First-principles data

| Formula | Symmetry | System | Theory | E$_{vac}$ − E$_{CBM}$ [eV] |
|---|---|---|---|---|
| monoclinic Tl$_{4}$ZrSe$_{4}$ | C2/m | 2D form, 2 layers | r2SCAN+rVV10 | 3.34 |